DFT results

Formula & Space group & expt. & Functional & Remark & Energy of formation [eV/atom] \\
\hline
SrCd2O3 & Immm & - & r²SCAN+D4 & doubtful: it includes the strain energy of another functional's geometry & -1.8 \\
SrPbHg2O2S2 & P3m1, no. 156 & - & LDA & doubtful: it includes the strain energy of another functional's geometry & -1.1 \\
LiCa2NSe & P4/mmm, no. 123 & - & PBEsol+D3 & - & -1.5 \\
copper gallium sulfide (CuGaS2) & R-3m, no. 166 & - & r²SCAN & - & -0.5 \\
ZnCdSe2 & P-4m2 & - & r²SCAN & - & -0.8 \\
Ga2AlSbAs2 & Cm, no. 8 & - & LDA & - & -0.3 \\
intermetallic Mg2Ir2Al & Immm, no. 71 & - & MACE-MPA-0 (machine-learned potential) & - & -0.5 \\
In2Sn & C2/m & - & PET-OMAD-S (machine-learned potential) & doubtful: it relaxed to a cell whose proportions differ from the given one's by over 8% & 0.0 \\
Be2ZnHgSe4 (beryllium zinc mercury selenide) & I-4, no. 82 & - & WC & - & -0.6 \\
BeGePAs & I212121 & - & r²SCAN & - & -0.3 \\
KLiZrF6 (potassium lithium zirconium fluoride) & P312, no. 149 & - & RPA@r²SCAN & - & -3.6 \\
intermetallic NbIrLi & P-62m, no. 189 & - & PBEsol & - & -0.2 \\
intermetallic RhSn2 & Fm-3m, no. 225 & - & r²SCAN & - & -0.4 \\
Fr2AgBiBr6 (francium silver bismuth bromide) & Fm-3m, no. 225 & - & r²SCAN+D3(BJ)-ATM & - & -1.5 \\
intermetallic ZrZn2 & P6_3/mmc, no. 194 & ZrZn2 (Fd-3m): formation enthalpy -148 kJ/mol (298 K) & WC & - & -0.2 \\
Si4C3Ge & I-42m, no. 121 & - & vdW-DF-cx & - & 0.1 \\
ZrTiGe (zirconium titanium germanide) & P-62m, no. 189 & - & TPSS & - & -0.8 \\
Ag2ScGe & P4/mmm & - & rVV10 & - & -0.3 \\
intermetallic ZrAuAl & P-6m2, no. 187 & - & HSE06 & - & -0.7 \\
Li2CoSnO4 (lithium cobalt tin oxide) & P2/m, no. 10 & - & r²SCAN & - & -1.8 \\
Au3TaTe4 (gold tantalum telluride) & P-43m, no. 215 & - & PET-OMat-S (machine-learned potential) & - & -0.2 \\
MgTl2S4 & R-3m & - & LDA & doubtful: it includes the strain energy of another functional's geometry & -0.6 \\
LiCa2AgI6 (lithium calcium silver iodide) & R3, no. 146 & - & PET-MAD-S 1.6 (machine-learned potential) & - & -1.6 \\
intermetallic NbAuLi & Cmme, no. 67 & - & optB88-vdW & doubtful: it includes the strain energy of another functional's geometry & -0.2 \\